Computed values

YIn2AlN4 (space group No. 139) by DFT (PBEsol) => calculated lowest direct bandgap 0.681 eV
Ba6TiV5O18 (space group No. 1) by PBE+U => total magnetic moment per atom 0.17 μB per atom
Fe2CTe (space group No. 26) by PET-OMat-S (machine-learned potential) => frequency of the lowest Γ-point optical mode (negative values denote imaginary frequencies) 61.94 cm^-1
L10 NiCu by DFT (PBE) (remark: doubtful) => electronic density of states near the Fermi level (within about 0.2 eV) 1.216 states/eV per atom
orthorhombic ferrous disulfide, ε_biax = +3% in the (001) plane, all other strains zero by GW (G₀W₀@PBEsol) (remark: doubtful: the step to a band edge, which was taken from another method's bands, may not hold here) => calculated lowest direct bandgap 0.926 eV
Sn3N4 (tritin tetranitride) (space group No. 220) by PET-OMat-S (machine-learned potential) => B0 89 GPa; vs expt.: Sn3N4 (γ, spinel, Fd-3m): bulk modulus 149 GPa (equation of state)
zincblende copper monochloride (space group No. 216), [110] axis strained uniaxially by +3% by GFN1-xTB (tight binding) => frequency of the lowest Γ-point optical mode (negative values denote imaginary frequencies) 210.2 cm^-1
zincblende stannous sulfide by WC (remark: doubtful: it includes the strain energy of another functional's geometry) => relative energy vs. the Cmcm polymorph 369.7 meV/atom